{"compound": "InAl2N3", "space_group": "Cmc21", "method": "HSE06", "theoretical E_g (direct) [eV]": 3.51, "theoretical band gap in the presence of spin-orbit coupling [eV]": 3.51}
{"compound": "Al1 Ga1 Ge1 N4 Zn1", "space_group": "P2_1", "method": "HSE06", "theoretical E_g (direct) [eV]": 3.55, "theoretical band gap in the presence of spin-orbit coupling [eV]": 3.55}
{"compound": "zinc-blende AlP", "space_group": "F-43m", "method": "HSE06", "theoretical E_g (direct) [eV]": 4.16, "lab value": "smallest direct gap 3.63 eV (zincblende, at zone centre, extrapolated to 0 K)"}
{"compound": "Sn(BF4)2 (tin(II) fluoroborate)", "space_group": "C2/m", "method": "HSE06", "theoretical E_g (direct) [eV]": 6.70, "theoretical band gap in the presence of spin-orbit coupling [eV]": 6.26}
{"compound": "Al2 O9 V4", "space_group": "P321", "method": "HSE06", "theoretical E_g (direct) [eV]": 1.56}
{"compound": "Ac2 O7 Pb2", "space_group": "Fd-3m", "method": "HSE06", "theoretical E_g (direct) [eV]": 1.83, "theoretical band gap in the presence of spin-orbit coupling [eV]": 1.80}
{"compound": "In2 O5 Si1", "space_group": "C2/c", "method": "HSE06", "theoretical E_g (direct) [eV]": 3.49, "theoretical band gap in the presence of spin-orbit coupling [eV]": 3.46}
{"compound": "Ca2 Cl4 I1 Li1", "space_group": "P-1", "method": "r2SCAN", "theoretical E_g (direct) [eV]": 5.50}
{"compound": "Hg5 S4 Te1", "space_group": "I-4", "method": "HSE06", "theoretical E_g (direct) [eV]": 0.26, "theoretical band gap in the presence of spin-orbit coupling [eV]": 0.18}
{"compound": "Cr2 Mg3 O9", "space_group": "Cmcm", "method": "r2SCAN", "theoretical E_g (direct) [eV]": 2.86}
{"compound": "FeZrF6", "space_group": "Immm", "method": "r2SCAN+U", "theoretical E_g (direct) [eV]": 3.11}
{"compound": "grossite (monocalcium dialuminate)", "method": "HSE06", "theoretical E_g (direct) [eV]": 5.83}